Calculated properties

When BaTe (cubic, Fm-3m) is measured, the ionisation energy is 4.8 eV (298 K, photoelectric threshold). At the HSE06 level, NaCl-type BaTe (210) (top layer BaTe, then BaTe, from the bulk band edges) shows an ionization potential of 4.8 eV.
According to r2SCAN, FeSiB (11-1) in C2/m (top layer Si, then B) has a specific surface energy of 1.8 J m-2.
According to r2SCAN, the (10-11) surface of CoNi3 in R-3m (ending in Ni over Ni and Co and, on the other side, ending in Ni over Co) has a mean surface energy γ of 2.48 J m-2 and an average isotropic surface stress (positive = tensile) of 2.0 N/m.
As measured, Y2O3 (Ia-3) has an electron affinity of 1.84 eV. According to HSE06, the (110) surface of cubic Y2O3 in Ia-3 (ending in YO2 over O, 2 Y, O, YO2 and YO3, from the bulk band edges) has an electron affinity χ of 0.3 eV.
According to HSE06, N replacing O (NO) in BaIn2O4 in P2_1/c (Wyckoff position 4e at (0.46, 0.6, 0.19)) has a ZPL energy for hole capture by the -1 charge state of 1.62 eV, a Franck–Condon shift for hole capture at charge -1 of 1.07 eV, a mean phonon energy ħω for hole capture at q = -1 of 41 meV, a lower-bound Huang-Rhys factor for capture of a hole by the defect with charge -1 of 26.1 and a classical energy barrier for hole capture by multiphonon emission at charge -1 of 0.07 eV.
According to r2SCAN+rVV10 with HSE06 band edges, Nb on Li's site in LiNbCl6 in R-3 (remark: further charges may be stable; The perfect crystal gains by a distortion that a defect or a carrier set off in another calculation, so it is probably unstable at 0 K, and these numbers are for the undistorted form) has an unpaired electron count at charge +4 of 0.00, an unpaired electron count at charge +3 of 1 and an unpaired electron count at charge +2 of 2.
According to r2SCAN with HSE06 band edges, Si vacancy in TiSi2O6 in C2/c has a (-1/-2) double acceptor level above the valence band of 3.45 eV, a (-1/-2) double acceptor level below the conduction band of 1.77 eV, a (-2/-3) triple acceptor level above the valence band of 4.23 eV, a (-2/-3) triple acceptor level below the conduction band of 0.98 eV, a (-3/-4) transition level above the valence band of 4.48 eV and a (-3/-4) transition level below the conduction band of 0.73 eV.
At the r2SCAN with HSE06 band edges level, the H interstitial (H(i)) in chalcopyrite CuBSe2 shows a (+1/-1) transition level above the valence band of 0.52 eV and a (+1/-1) transition level below the conduction band of 1.87 eV.